DFT results

Ti2In (space group P63/mmc) by PBEsol -> volume 18 Å³/atom